{"compound": "(110)-oriented CoPtCu2 surface", "space_group": "P4mm, #99", "system": "film thickness 3.8 Å", "method": "hybrid DFT (HSE06)", "calculated band-gap energy [eV]": 0.00}
{"compound": "HfZrTi2O8", "space_group": "I-4, #82", "method": "DFT (r2SCAN)", "remark": "doubtful: it includes the strain energy of another functional's geometry", "formation energy per atom [eV/atom]": -3.58}
{"compound": "Sc6Zn2Cd3Si", "space_group": "Amm2", "method": "DFT (PBEsol)", "V/N [Å3/atom]": 19.4}
{"compound": "(100)-oriented NiAg2Zn5 surface", "space_group": "I4/mmm, #139", "system": "film thickness 6.0 Å", "method": "hybrid DFT (HSE06)", "remark": "doubtful: it includes the strain energy of another functional's geometry", "surface energy γ [J/m2]": 1.08}
{"compound": "H4MnO2Br2", "space_group": "C2/m", "system": "neutral Br vacancy, 36-atom cell", "method": "DFT (r2SCAN)", "remark": "not the ground state", "total magnetic moment per cell [Bohr magnetons]": 19.07, "largest single-site spin moment (m_max) [Bohr magnetons]": 4.412}
{"compound": "Cd2Zn4S2Te3Se", "space_group": "Cm, #8", "method": "DFT (r2SCAN)", "V/N [Å3/atom]": 26.5}
{"compound": "ZrCuGe", "space_group": "P4/nmm", "system": "(001) surface, 6.7 Å film", "method": "BEEF-vdW", "average DOS within approximately ±0.2 eV of the Fermi level [states/eV per atom]": 0.939}
{"compound": "CsKSiF6", "space_group": "F-43m", "method": "DFT (r2SCAN)", "electron effective mass [m_0]": 0.55}
{"compound": "In4NP3", "system": "(11-20) film, about 10 Å thick", "method": "DFT-LDA", "EA [eV]": 4.83}
{"compound": "Mg5BeNiO8", "space_group": "Immm, #71", "method": "DFT (r2SCAN)", "compression modulus [GPa]": 159}
{"compound": "Mo3VSe4Te4", "space_group": "P3m1, #156", "system": "v_Mo× (site 1 of 3), supercell size: 36 atoms, reference: pure elements", "method": "rVV10", "E_form [eV]": 3.30}
{"compound": "(10-10)-oriented alpha-AgAlO2 surface", "system": "film thickness 5.0 Å", "method": "r²SCAN+rVV10", "workfunction [eV]": 4.97}
{"compound": "TiIrCoGe", "space_group": "I-4m2, #119", "system": "Ti_Ge×, calculated in a cell of 32 atoms", "method": "DFT-LDA", "remark": "doubtful: the moment doesn't fit the electron count, so bands are partly filled on this k-mesh", "total magnetic moment per cell [Bohr magnetons]": 0.668, "largest single-site spin moment (m_max) [Bohr magnetons]": 0.158}
{"compound": "Cd6ZnSe3Te4", "space_group": "P1, #1", "system": "Te_i×, supercell size: 28 atoms, reference: pure elements", "method": "hybrid DFT (HSE06)", "remark": "doubtful: it includes the strain energy of another functional's geometry", "E_form [eV]": 1.95}
{"compound": "Sc6IrAg5", "space_group": "C2/m", "system": "neutral Ag vacancy (site 1 of 3), 36-atom cell", "method": "DFT (r2SCAN)", "mean radial displacement of the defect's first coordination shell (positive outward) [Å]": -0.021, "displacement d_max of the most displaced host atom [Å]": 0.126}
{"compound": "Ni5Si", "space_group": "Cmmm, #65", "system": "N_i×, calculated in a cell of 36 atoms", "method": "hybrid DFT (HSE06)", "average DOS within approximately ±0.4 eV of the Fermi level [states/eV per atom]": 0.272, "spin polarization near the Fermi level [%]": -1.14, "largest single-site spin moment (m_max) [Bohr magnetons]": 0.831}